With DFT (r2SCAN), we obtain for Eu<sub>2</sub>AlSiO<sub>6</sub> (I4/mmm) a V/N of 10 Å³ per atom.
Calculations on Cr<sub>2</sub>Be<sub>3</sub>Si (Cmcm) with DFT (r2SCAN) yield a compression modulus of 121 GPa.
With GW (G0W0@HSE06), we obtain for NH<sub>4</sub>(HF)<sub>2</sub>F (Imm2) a theoretical band-gap energy of 12.8 eV.
With DFT (r2SCAN), we obtain for Rb<sub>3</sub>CuC<sub>4</sub> (R-3m) a clamped-ion permittivity ε<sub>∞</sub> computed with the r2SCAN functional of 2.86.
When NaReO4 (I41/a) is measured, the density is 5.39 g/cm³. With hybrid DFT (HSE06), we obtain for sodium rhenate(VII) (NaReO<sub>4</sub>) (I4<sub>1</sub>/amd) a theoretical minimum direct band gap of 5.80 eV, a theoretical fundamental gap including spin–orbit effects of 5.79 eV, a theoretical density of 4.72 g/cc and an E<sub>compound</sub> − E<sub>competing</sub> phases of 9 meV/atom.
Calculations on Ac<sub>2</sub>NiHfO<sub>6</sub> (P2<sub>1</sub>/c) with DFT (r2SCAN) yield a ΔH<sub>f</sub> of -3.3 eV per atom.
With r2SCAN+U, we obtain for NaCoMn<sub>2</sub>O<sub>6</sub> (P1) a largest atomic magnetic moment of 2.66 μB, a spontaneous magnetization of 0.59 T and an energy change from FM to the most stable non-FM ordering of 0.0 meV per magnetic atom.
With DFT (PBE), we obtain for GdSI (Pmmn) a V/N of 40 Å³ per atom.
Calculations on UB (Cmcm) with DFT (r2SCAN) yield a compression modulus of 196 GPa.
Calculations on Rb<sub>2</sub>ReBr<sub>6</sub> (P-3m1) with r2SCAN+rVV10 yield a net spin moment of 0.0 μB per atom.
With DFT (PBE), we obtain for alpha-LiNH2 (I-4) a net spin moment of 0.0 μB per atom.
With r2SCAN+U, we obtain for NaU<sub>2</sub>Cl<sub>6</sub> (P-3) (remark: the magnetic order is undecided) a net spin moment of 0.8 μB per atom.
With r2SCAN+D4, we obtain for TaNbI<sub>8</sub> (Cc) a net spin moment of 0.0 μB per atom.
With DFT (r2SCAN), we obtain for RbLaO<sub>2</sub> (R-3m) a theoretical density of 5.38 g/cc, an E<sub>compound</sub> − E<sub>competing</sub> phases of -117 meV/atom and an E<sub>coh</sub> per atom of 5.42 eV per atom.
With r2SCAN+U+rVV10, we obtain for MoCl2 (C2/m) an energy change from FM to the most stable non-FM ordering of -486.7 meV per magnetic atom.
Calculations on Pt<sub>2</sub>ThSe<sub>4</sub> (I4<sub>1</sub>/a) with hybrid DFT (HSE06) yield a theoretical band-gap energy of 1.6 eV.
Calculations on Na<sub>2</sub>Mn(SO<sub>4</sub>)F<sub>2</sub> (P-1) with DFT (r2SCAN) yield a largest atomic magnetic moment of 4.17 μB, a spontaneous magnetization of 0.00 T and an energy change from FM to the most stable non-FM ordering of -2 meV per magnetic atom.
Calculations on Ba2MgCl6 (P-31m) with r2SCAN0 yield a theoretical band-gap energy of 6.9 eV.
With a learned potential, which relaxed it where DFT didn't, we obtain for Mn<sub>2</sub>TiO<sub>2</sub>F<sub>4</sub> (P4<sub>2</sub>nm) a volume of the structure optimised with an ML potential alone of 12.12 Å³ per atom, a formation energy from geometry optimization with a machine learning interatomic potential alone of -3.029 eV per atom and a ML-predicted energy above hull at the ML-relaxed geometry of 52 meV/atom.
With PBE0, we obtain for RbTl<sub>4</sub>F<sub>5</sub> (I-4) a theoretical minimum direct band gap of 4.34 eV, a theoretical density of 5.93 g/cc and an E<sub>compound</sub> − E<sub>competing</sub> phases of 63 meV/atom.
In experiments on Cs2SiF6 (Fm-3m), the formation enthalpy is -2801 kJ/mol, or -3.226 eV/atom (298 K). With r2SCAN0, we obtain for caesium hexafluorosilicate (Cs<sub>2</sub>SiF<sub>6</sub>) (Fm-3m) a ΔH<sub>f</sub> of -3.5 eV per atom.
With r2SCAN+U, we obtain for Li5Co3O8 (F222) a largest atomic magnetic moment of 0.96 μB and a spontaneous magnetization of 0.00 T.
Calculations on Y<sub>2</sub>TlAs (P6<sub>3</sub>/mmc) with BEEF-vdW yield a ΔH<sub>f</sub> of -0.9 eV per atom.
With DFT (r2SCAN), we obtain for Ca<sub>3</sub>Al<sub>2</sub>B<sub>14</sub> (I4/mmm) (no spin) a V/N of 11 Å³ per atom.
With DFT (r2SCAN), we obtain for CaOs<sub>2</sub>B<sub>2</sub> (Fddd) a shear modulus G of 48 GPa and a Young's modulus of elasticity of 131 GPa.
With DFT (PBE), we obtain for U7N6Te4 (I4/mmm) a V/N of 20 Å³ per atom.
With r2SCAN+rVV10, we obtain for YCuOSe (R-3m) a theoretical density of 6.20 g/cc, an E<sub>compound</sub> − E<sub>competing</sub> phases of 40 meV/atom and an E<sub>coh</sub> per atom of 5.69 eV per atom.
With r2SCAN+rVV10, we obtain for Co<sub>2</sub>(SO<sub>4</sub>)(OH)<sub>4</sub>·H<sub>2</sub>O (C2/c) a theoretical density of 2.99 g/cc, an E<sub>compound</sub> − E<sub>competing</sub> phases of 28 meV/atom and an E<sub>coh</sub> per atom of 4.15 eV per atom.
Calculations on CsMnTe<sub>2</sub> (I-4m2) with hybrid DFT (HSE06) yield a net spin moment of 1.0 μB per atom.
With DFT (r2SCAN), we obtain for GaNbMoO7 (R3m) a theoretical band-gap energy of 3.8 eV.
With DFT (HSE06), we obtain for nickel(III) fluoride (NiF<sub>3</sub>) (R-3) (start: HSE06) a HSE06 band gap before the G0W0 quasiparticle correction of 2.41 eV.
With r2SCAN+rVV10, we obtain for Sr<sub>3</sub>Ga<sub>2</sub>As<sub>4</sub> (C2/c) a ΔH<sub>f</sub> of -1.1 eV per atom.